- the aqueous cleavage of the Si-O bond of SiF3-OSn(OH)3 (a cluster model of a silicate of Sn) by OH⁻, 3 further explicit waters, etchant at 1 mol/L, associative path: ωB97M-V/SMD//B3LYP-D4 (remark: this method missed its lab check; the change with temperature is unreliable; the metal has fewer neighbors than in many solids, so may react far more easily than its film; the metal may hold too few waters; forms with a further bridge, which can be much lower, were left out) Gibbs energy of activation at 80 °C taken as the largest increase from the reactants or any preceding minimum 32.6 kJ/mol, log10(k$_{Eyring}$/s⁻¹) per bond at 80 °C with 1 mol/L etchant 8.0
- the aqueous cleavage of the Ti-N bond of Ti(OH)3-NHTi(OH)3 (a cluster model of the oxidised surface of a nitride of Ti) by H2SO4, 3 further explicit waters, etchant at 1 mol/L, its parts already together, a path on which the metal first binds the new group: ωB97M-V/SMD//B3LYP-D4 (remark: this method missed its lab check; the change with temperature is unreliable; the metal has fewer neighbors than in many solids, so may react far more easily than its film; the metal may hold too few waters; ωB97M-V's barriers on metals are below measured ones; forms with a further bridge, which can be much lower, were left out) Gibbs energy of activation at 80 °C taken as the largest increase from the reactants or any preceding minimum 28.7 kJ/mol, log₁₀(k$_{TST}$/s⁻¹) per bond (80 °C, [preassociated etchant] = 1 M) 8.6, Gibbs energy of activation at 160 °C taken as the largest increase from the reactants or any preceding minimum 27.6 kJ/mol, log₁₀(k$_{TST}$/s⁻¹) per bond (160 °C, [preassociated etchant] = 1 M) 9.6
- Si-Ge bond breaking by HF(aq) in SiGe modeled as a SiF$_{3}$-Ge(SiH$_{3}$)$_{3}$ cluster, associative pathway, 3 additional explicit waters, etchant concentration 1 mol/L: ωB97M-V/SMD//B3LYP-D4 (remark: this method missed its lab check; the change with temperature is unreliable; B3LYP-D4 and ωB97M-V disagree, so the saddle may be misplaced; ωB97M-V's barriers for Ge and SiGe are far above those from measured etch rates) Gibbs energy of activation at 80 °C taken as the largest increase from the reactants or any preceding minimum 71.9 kJ/mol, log10(k$_{Eyring}$/s⁻¹) per bond at 80 °C with 1 mol/L etchant 2.2
- Si-Si oxidation in Si(OH)$_{3}$-Si(SiH$_{3}$)$_{2}$GeH$_{3}$ (SiGe model cluster) by H$_{2}$O$_{2}$(aq), reactants plus 3 explicit H2O, etchant conc. 1 M, multistep oxidative route: ωB97M-V/SMD//B3LYP-D4 (remark: this method missed its lab check; the change with temperature is unreliable) Gibbs energy of activation at 80 °C taken as the largest increase from the reactants or any preceding minimum 116.9 kJ/mol, log10(k$_{Eyring}$/s⁻¹) per bond at 80 °C with 1 mol/L etchant -4.4